Compound	Case	Theory	Remark	Result
Cu (111), bare	reaction Ru(tmm)(CO)3 → Ru(tmm)(CO)2* + CO* (Ru(tmm)(CO)3 = tricarbonyl(trimethylenemethane)ruthenium) at a full inhibitor layer of methanesulfonic acid (bound by MeSO3H → CH3SO3* + ½ H2; 5.4 per nm²), less one molecule per cell,, supercell area 1.48 nm², p_gas = 10 Pa	transition-state theory on optB88-vdW//r2SCAN+rVV10	not checked against measurements; from a constrained structure, not a true saddle; the inhibitors move aside, over an unknown barrier; the product can fall back, so it assumes a further step that takes 1 s; the reference layer relaxed to a lower form; with estimated vibrations	base-10 logarithm of the per-site net rate in s⁻¹ at 150 °C, assuming no competing reactions -19.5
a-Ta2O5 with an OH site density of 4.7 sites/nm²	reaction MoCl5 → MoCl4* + Cl* at a full inhibitor layer of butanethiol (bound by BuSH + OH* → C4H9S* + H2O; 3.1 per nm²), supercell area 1.27 nm², p_gas = 10 Pa	transition-state theory on HSE06-D3(BJ)//r2SCAN+rVV10	not checked against measurements; an unconfirmed saddle; one patch of a glass that a learned potential made; other bonds change too; the inhibitors move aside, over an unknown barrier; the product can fall back, so it assumes a further step that takes 1 s; the slab has a lower form; with estimated vibrations	base-10 logarithm of the per-site net rate in s⁻¹ at 250 °C, assuming no competing reactions -0.3
TiN (100), bare	reaction [C4H9S]* + CCTBA → [C4H9S]Co2(CO)5(C6H10)* + CO (CCTBA = dicobalt hexacarbonyl tert-butylacetylene) at a full inhibitor layer of butanethiol (bound by BuSH → C4H9S* + ½ H2; 5.6 per nm²), supercell area 1.78 nm², p_gas = 10 Pa	transition-state theory on rev-vdW-DF2//r2SCAN+rVV10	not checked against measurements; from a constrained structure, not a true saddle; its electronic state is in doubt; the final products' energy is unknown; the reference layer relaxed to a lower form; with estimated vibrations	base-10 logarithm of the per-site net rate in s⁻¹ at 150 °C, assuming no competing reactions -75.6; base-10 logarithm of the per-site net rate in s⁻¹ at 250 °C, assuming no competing reactions -61.6; base-10 logarithm of the per-site net rate in s⁻¹ at 350 °C, assuming no competing reactions -52.0
Mo (110), bare	reaction MoO2Cl2 → MoO2Cl* + Cl* at a full inhibitor layer of phenylphosphonic acid (bound by PhPO3H2 → PC6H6O3* + ½ H2; 2.0 per nm²), less one molecule per cell,, supercell area 1.54 nm², p_gas = 10 Pa	transition-state theory on optB88-vdW//r2SCAN+rVV10	not checked against measurements; an upper limit; with estimated vibrations	base-10 logarithm of the per-site net rate in s⁻¹ at 250 °C, assuming no competing reactions 4.2; base-10 logarithm of the per-site net rate in s⁻¹ at 400 °C, assuming no competing reactions 4.2; base-10 logarithm of the per-site net rate in s⁻¹ at 550 °C, assuming no competing reactions 4.1